Task: estimate the harmonic transition-state theory on optB88-vdW//rev-vdW-DF2 result for the reaction HCOO* → HCO* + O* on Mo(111) (remark: the same calculation in rev-vdW-DF2 missed its lab check on barriers).
Answer: log10 of the forward rate constant in s⁻¹ (200 °C) 5.7, log10 of the forward rate constant in s⁻¹ (300 °C) 7.0, log10 of the forward rate constant in s⁻¹ (400 °C) 7.8 and log10 of the backward rate constant in s⁻¹ (300 °C, per site at unit coverages) 3.9

Q: What does GGA-PBEsol give for the Cl_Si defect in HfSi₂ in Cmcm, #63 (4c silicon site, first neighbor another silicon atom 2.58 Å away) (remark: not checked against measurements)?
A: The formation energy relative to that of Cl's most stable site (extreme Hf-rich limit, where a native defect costs no energy) is 0.04 eV, the formation energy relative to that of Cl's most stable site (extreme Si-rich limit, where a native defect costs no energy) is 0.04 eV and the formation energy relative to that of Cl's most stable site (chemical potentials midway between their two extremes) is 0.04 eV.

Q: What does r²SCAN give for B19 MoRh (r2SCAN-optimized geometry with lattice parameters b < a < c) (remark: the lattice has imaginary phonons at 295 K in one or more functionals)?
A: The mean Fermi velocity is 6.36 ×10⁵ m/s.

Task: estimate the DD-RSH-CAM result for the Ta_Y defect in YAl₃N₄ in Cm, #8 (alloy with ordered site occupancies) (remark: spin-orbit coupling matters here, and is left out; less sure for a partly filled d or f shell).
Answer: transition level above valence band (+2/+1) 3.36 eV, transition level below conduction band (+2/+1) 0.91 eV, transition level above valence band (+1/0) 3.61 eV and transition level below conduction band (+1/0) 0.66 eV

Q: What does r²SCAN ΔSCF on r²SCAN+rVV10 geometries give for a C atom (bonded to 3 H and C; one of 3 alike) of intact adsorbed AlEt3 on hydroxylated (1̄11) surface of monoclinic HfO₂ with 2.3 terminal and 2.3 bridging OH groups per nm² (adsorbed at an areal density of 0.76/nm²) (remark: not checked against measurements; a bond of the surface opens)?
A: The core-level C 1s binding-energy shift (relative to C bonded to 3 H and C in gaseous AlEt3) is -1.06 eV, the initial-state part of the C 1s shift (relative to C bonded to 3 H and C in gaseous AlEt3) is 0.00 eV and the final-state (screening) part of the C 1s shift (relative to C bonded to 3 H and C in gaseous AlEt3) is -1.06 eV.

Q: What does r²SCAN give for a freestanding 0.7-nm-thick (101̄0)-oriented thin film of Ru in P6₃/mmc, #194 (6 atomic layers thick, outermost Ru layer on each side 0.78 Å from the subsurface layer before relaxation) (remark: magnetic here, unlike the bulk, perhaps spuriously; functionals differ widely on its moments)?
A: The largest atomic magnetic moment is 0.42 μB, the lowest atomic magnetic moment (negative if opposed to the largest) is 0.01 μB and the net sum of the atomic magnetic moments (per 6-atom cell) is 0.94 μB.

Task: estimate the HSE result for F-decorated O vacancy near the interface of amorphous HfO₂ on amorphous In₂O₃ (1.0 angstroms inside the HfO₂ (amorphous) from interface 1) (remark: one site in one model; not checked against measurements).
Answer: binding energy (positive if bound) relative to a free F atom (charge +1 before and after) 6.12 eV

Task: estimate the r²SCAN result for an O atom (bonded to 1 In, 1 Ga and 1 Zn; 3.82 Å from the defect) at interstitial H (charge +1; as a hydroxyl; nearest metals Zn at 2.4 Å, In at 2.5 Å, In at 2.7 Å, In at 2.7 Å and Zn at 3.6 Å) in a-InGaZnO₄ at a low density of 5.24 g/cm³ (remark: such values missed their lab check; a learned potential made the glass).
Answer: quadrupole coupling C_Q of ¹⁷O 4.16 MHz and field-gradient asymmetry η 0.29

Q: What does GGA-PBEsol give for homoepitaxial Rh cluster of 6 atoms on Rh(111) (energetically best mounded or standing shape)?
A: The shortest Rh-Rh distance within the cluster is 2.48 Å, the shortest distance to a surface Rh atom is 2.46 Å, the net Bader charge on the cluster is 0.05 e, the net Hirshfeld spin moment on the cluster is 1.5 μB and the adhesion energy against the free cluster frozen in this shape (positive if bound) is 14.06 eV.

Task: estimate the RPBE ΔSCF on r²SCAN+rVV10 geometries result for a surface Ir atom (bonded to 9 Ir, and to Br of the adsorbate; 0.1 Å above the adsorbate-free surface's top heavy atom) beside intact adsorbed HBr on bare Ir(111) (coverage 0.98 per nm²) (remark: at best metastable, as a reacted form is lower).
Answer: core-level Ir 4f7/2 binding energy (from the Fermi level, calibrated to one measured line) 60.52 eV and core-level Ir 4f7/2 binding-energy shift (relative to the substrate's own line) -0.29 eV

Task: estimate the ωB97M-V/SMD//B3LYP-D4 result for TS1 (aqueous Si–N cleavage by OH⁻, Si(OH)₃-NHCH₃ cluster model of SiCN) (3 further explicit waters, etchant at 1 mol/L, associative path; at this point: Si-O forms and H transfer).
Answer: Si-N Wiberg bond order (bond to the leaving group) 0.73, intrinsic atomic orbital charge on the central Si 1.85 e, intrinsic atomic orbital charge on the leaving N -0.86 e and Si-O Wiberg bond order (forming bond) 0.19

Q: What does r²SCAN-D4//ωB97X-D3(BJ) give for the reaction TaOCl₂(g) + e⁻ → TaCl₂⁺(g) + O⁻(g) + e⁻ (remark: not checked against measurements)?
A: The thermochemical threshold energy at 0 K is 14.44 eV.

Task: estimate the PBE0-D3(BJ)/SMD//B3LYP-D4 with no outer waters and a literature proton hydration energy result for the aqueous half-reaction [Fe(OH)4]⁻ + e⁻ ⇌ [Fe(OH)4]²⁻ (remark: the same calculation in ωB97M-V/SMD missed its lab check; the method's mean absolute error on like measurements is 0.38 V).
Answer: standard reduction potential vs SHE -1.19 V

Q: What does LAK on r²SCAN geometries give for an O atom (bonded to 1 In and 3 Ga; 3.21 Å from the defect) at an O vacancy holding one H (charge +1; as H on metal; the missing O was bonded to 1 In and 2 Ga; nearest metals Ga at 1.8 Å, Ga at 2.2 Å, In at 2.5 Å, Ga at 2.8 Å and In at 3.6 Å) in amorphous In-Ga-O with In:Ga = 1:1 (remark: such values missed their lab check; a learned potential made the glass)?
A: The quadrupole coupling C_Q of ¹⁷O is -2.85 MHz.

Task: estimate the HSE06 on r²SCAN geometries result for an O atom (bonded to 3 In and 1 Ga; 2.73 Å from the defect) at an O vacancy (charge 0; the missing O was bonded to 1 In and 2 Ga; nearest metals Ga at 1.6 Å, Ga at 1.6 Å, In at 2.1 Å, Zn at 3.2 Å and In at 3.2 Å) in amorphous In-Ga-Zn oxide (In:Ga:Zn = 2:1:1) (remark: such values missed their lab check; a learned potential made the glass).
Answer: quadrupole coupling C_Q of ¹⁷O -3.47 MHz

Task: estimate the GGA-PBEsol result for the band of the bend of SiH bonded to three Si (2 modes per cell) at the reacting site after the step SiH4(g) → SiH3* + H* (at two bonded surface atoms (bare Si and bare Si)) on otherwise H-terminated Si(110) (lateral cell size 1.3 nm²) (remark: not checked against measurements; the product may have lower forms; rough, from few k-points).
Answer: infrared intensity (per cell, summed over both in-plane directions) 530 km/mol

Task: estimate the HSE06 on r²SCAN geometries result for a Zn atom (bonded to 4 O at 1.98 to 2.12 Å) in a-InGaZnO (In:Ga:Zn = 1:3:2) (quenched, defect-free, sample ID 2) (remark: such values missed their lab check; a learned potential made the glass).
Answer: quadrupole coupling C_Q of ⁶⁷Zn -21.0 MHz

Task: estimate the transition-state theory on optB88-vdW//r²SCAN+rVV10 result for the reaction Hf(NMe2)4 → C8H23HfN4* + H* (by C-H scission; Hf(NMe2)4 = tetrakis(dimethylamido)hafnium) at a full inhibitor layer of 1-octanethiol (bound by OctSH → C8H17S* + ½ H2; 6.1 per nm²), less one molecule per cell, on bare (111) face of copper (A = 1.48 nm², P = 10 Pa) (remark: not checked against measurements; from a constrained structure, not a true saddle; with estimated vibrations).
Answer: Arrhenius activation energy of the reaction from the adsorbed state (250 °C) 4.84 eV, log10 of the rate constant of the reaction from the adsorbed state in s⁻¹ (250 °C) -36.7 and log10 of the reaction probability per collision (250 °C) -49.0

Task: estimate the GGA-PBEsol result for monoclinic (P21/c) HfO2 with Al on 6.25% of the cation sites and compensating vacancies on 1.56% of the O sites (clamped to the polar phase's (001) plane at 0% biaxial strain, in its own lowest orientation, one quasi-random Hf30Al2O63 cell) (remark: not checked against measurements).
Answer: shortest edge of the pseudocubic cell 4.998 Å, middle edge of the pseudocubic cell 5.219 Å and longest edge of the pseudocubic cell 5.251 Å

Q: What does a collision-limit estimate on CCSD(T)//PBE0-D3(BJ) give for the gas-phase reaction GeF4(PMe3) → GeF4 + PMe3 (remark: not checked against measurements)?
A: The log10 of an upper bound on the high-pressure rate constant in s⁻¹ (200 °C) is 10.5, the log10 of an upper bound on the high-pressure rate constant in s⁻¹ (300 °C) is 11.8 and the log10 of an upper bound on the high-pressure rate constant in s⁻¹ (400 °C) is 12.7.

Task: estimate the r²SCAN result for the O_N–Hᵢ pair in Si₂N₂O in Cmc2₁, #36 (charge state 0) (remark: such values missed their lab check; the frozen core may make Si's shifts 10 to 20% too large).
Answer: initial-state Si 2p binding-energy shift from the perfect crystal (one atom 0.7 Å from the defect's centre) -0.54 eV, initial-state Si 2p binding-energy shift from the perfect crystal (one atom 3.0 Å from the defect's centre) 0.18 eV, initial-state Si 2p binding-energy shift from the perfect crystal (one atom 3.4 Å from the defect's centre) 0.12 eV and initial-state Si 2p binding-energy shift from the perfect crystal (one atom 5.1 Å from the defect's centre) -0.14 eV

Q: What does HSE06 on r²SCAN+rVV10 geometries give for antipolar orthorhombic (Pbca) ZrO2 with Y on 12.5% of the cation sites, Ti on 6.25% of the cation sites and compensating vacancies on 3.12% of the O sites (stress-free, one quasi-random Zr26Y4Ti2O62 cell) (remark: not checked against measurements)?
A: The calculated band gap (counting any defect levels) is 4.48 eV.

Q: What does HSE06 (relaxed in HSE06) give for oxygen vacancy in amorphous indium–zinc oxide (In:Zn atomic ratio 1:1) (162-atom supercell, sample 1) (remark: a learned potential made the glass; not checked against measurements; corrected for the glass's own relaxation)?
A: The long-range migration barrier from the deepest site (charge +2) is 1.19 eV.

Task: estimate the ωB97X-D3(BJ) result for the product complex of the gas-phase reaction Al(CH3CH(CH3)O)(CH3)2 + Si(OH)(OSiH3)3 → Al(OSi(OSiH3)3)(CH3)2 + CH3CH(CH3)OH (singlet; second reactant: a molecular model of a lone silanol; surface modeled: silica).
Answer: Al-O distance (bond that the reaction breaks) 1.96 Å, Al-O Mayer bond order (bond that the reaction breaks) 0.51, H-O distance (bond that the reaction breaks) 2.69 Å, H-O Mayer bond order (bond that the reaction breaks) 0.00, Al-O distance (bond that the reaction forms) 1.77 Å and Al-O Mayer bond order (bond that the reaction forms) 0.89

Q: What does rev-vdW-DF2 on r²SCAN+rVV10 geometries give for one Rh atom on free-standing pristine monolayer 1H-MoTe2 (remark: the same calculation in r2SCAN+rVV10 missed its lab check)?
A: The binding energy (at its deepest site, against the free atom, positive if bound) is 4.33 eV and the energy relative to the free atom (at the transition state for passing through) is -2.58 eV.

Task: estimate the B3LYP-D4/C-PCM result for the third transition state in the aqueous cleavage of the Si-N bond of SiF3-NHSiH3 (a cluster model of silicon nitride) by OH⁻ with N(CH3)4⁺ (3 further explicit waters, etchant at 1 mol/L, its parts already together, associative path; at this point: H transfer).
Answer: Si-N distance (bond to the leaving group) 2.021 Å and magnitude of the imaginary frequency 536 cm-1

Q: What does ωB97M-V//ωB97X-D3(BJ) give for the reaction NbO₂F(g) + e⁻ → NbO₂⁺(g) + F⁻(g) + e⁻ (remark: not checked against measurements)?
A: The thermochemical threshold energy at 0 K is 10.58 eV.

Task: estimate the r²SCAN-D4/SMD//B3LYP-D4 with no outer waters result for the aqueous conversion of [Ce(SO4)2(H2O)5] (distorted capped square antiprismatic, singlet, ligand bound by 4 sulfuryl O) to [Ce(SO4)2(H2O)4] (dodecahedral, singlet, ligand bound by 4 sulfuryl O) (balanced by liquid water; ligand, in any protonation state: sulfate) (remark: not checked against measurements).
Answer: standard Gibbs energy change at 25 °C 8.4 kJ/mol

Q: What does TASK give for silver interstitial close to the amorphous HfO₂/amorphous In₃GaZn₂O₈ interface (0.5 Å into the amorphous In3GaZn2O8 from interface 2, bonded to 4 O at charge +3, bonded to 3 O + 1 Zn at charge +1) (remark: one site in one model; includes a wider rearrangement of the stack; the same calculation in HSE06 missed its lab check)?
A: The effective correlation energy U (charge +2) is 0.24 eV.

Task: estimate the HSE06 (relaxed in HSE06) result for H interstitial in amorphous In-Ga-Zn-O (In:Ga:Zn = 2:1:2) (161-atom supercell, sample 1) (remark: a learned potential made the glass; not checked against measurements; the RPA puts such levels lower in energy).
Answer: transition level below conduction band (+1/-1, between each charge's most stable site, counting only the hydride at -1) -1.04 eV and transition level below conduction band (+1/-1, between each charge's most stable site) -0.67 eV

Task: estimate the scalar-relativistic ωB97M-V result for an isolated neutral H–Ga atom pair (lowest-energy electronic solution found, vs. two non-interacting atoms) (remark: not checked against measurements).
Answer: interaction energy (0.6 Å apart) 39.95 eV, interaction energy (0.7 Å apart) 23.82 eV, interaction energy (0.8 Å apart) 13.86 eV, interaction energy (0.9 Å apart) 7.504 eV, interaction energy (1 Å apart) 3.418 eV and interaction energy (1.1 Å apart) 0.800 eV

Q: What does DD-r²SCAN give for the V_Hf defect in HfSiO₄ in I4₁/amd, #141 (ground-state configuration in each charge state) (remark: not checked against measurements)?
A: The relaxation volume (charge 0) is 2.3 Å³, the slope of the formation energy with tensile biaxial strain in the (001) plane (charge 0) is 23 meV/% and the slope of the formation energy with tensile strain under uniaxial stress along [100] (charge 0) is 11 meV/%.